With r2SCAN+rVV10, we obtain for a film of Co (0001) on TaN-ended ε-TaN-structured TaN (11−21) (remark: this method failed its lab check) an ideal work of separation of 3.44 J/m², a work of adhesion (capped at twice the metal surface energy) of 3.44 J/m² and a contact angle of 69 deg.
Calculations on a film of K (110) on N-ended Ta2N (0001) with r2SCAN+rVV10 yield an ideal work of separation of 1.05 J/m², a work of adhesion (capped at twice the metal surface energy) of 0.26 J/m², a contact angle of 0 deg and an interface distance d_int of 2.19 Å.
Calculations on a film of Ir (001) on ThO2 (110) with r2SCAN+rVV10 (remark: this method failed a lab check: a work of adhesion's change between two substrates) yield an ideal work of separation of 1.66 J/m², a work of adhesion (capped at twice the metal surface energy) of 1.66 J/m² and a contact angle of 122 deg.
With r2SCAN+rVV10, we obtain for Co2Si (001)/GaBO3 (10-14) (remark: this method failed a lab check: work of separation) an ideal work of separation of 1.03 J/m².
Calculations on Ti5Si3 (0001)/Pd (111) with r2SCAN+rVV10 yield an ideal work of separation of 4.97 J/m², a shortest film–substrate distance of 2.39 Å and a contact potential of -2.17 eV.
With r2SCAN+rVV10, we obtain for a film of In (101) on B-ended NbB2 (0001) an ideal work of separation of 1.88 J/m², a work of adhesion (capped at twice the metal surface energy) of 1.03 J/m², a contact angle of 0 deg and an interface distance d_int of 2.37 Å.
With r2SCAN+rVV10, we obtain for ThSe (100)/Ir4Si5 (001) an ideal work of separation of 2.00 J/m², a shortest film–substrate distance of 2.83 Å and a contact potential of -2.04 eV.
With r2SCAN+rVV10, we obtain for SrNb4O6 (001)/PdSe (001) (remark: this method failed a lab check: work of separation) an ideal work of separation of 1.77 J/m².
With r2SCAN+rVV10, we obtain for Cmcm CaSO4(010) on Pm-3m CsPbF3(100) an ideal work of separation of 0.50 J/m², a shortest film–substrate distance of 2.20 Å and an interface dipole of 1.39 eV.
Calculations on AgInTe2 (110)/AgGaTe2 (110) with r2SCAN+rVV10 yield a work of separation W_sep of 0.77 J/m², a shortest cross-interface distance d_min of 2.62 Å and an interface dipole of -0.03 eV.
With r2SCAN+rVV10, we obtain for Lu (10-11)/YNiSb (110) (remark: this method failed a lab check: work of separation) an ideal work of separation of 2.36 J/m².
Calculations on Nb5N6 (0001)/InS (010) with r2SCAN+rVV10 (remark: this method failed a lab check: work of separation) yield an ideal work of separation of 2.09 J/m².
Calculations on Cu2CdGeSe4 (001)/cubic CdS (100) with r2SCAN+rVV10 yield an ideal work of separation of 1.05 J/m², a shortest film–substrate distance of 2.26 Å and an interface dipole of -0.29 eV.
With r2SCAN+rVV10, we obtain for ScAl3 (111)/Al4CO4 (110) (remark: this method failed a lab check: work of separation) an ideal work of separation of 1.21 J/m².
With r2SCAN+rVV10, we obtain for Co2FeAl (110)/La2Hf2O7 (110) (remark: this method failed a lab check: work of separation) an ideal work of separation of 0.90 J/m².
Calculations on AlN (10-10)/BaAl2O4 (0001) with r2SCAN+rVV10 yield an ideal work of separation of 2.80 J/m², a shortest film–substrate distance of 1.79 Å and an interface dipole of 0.78 eV.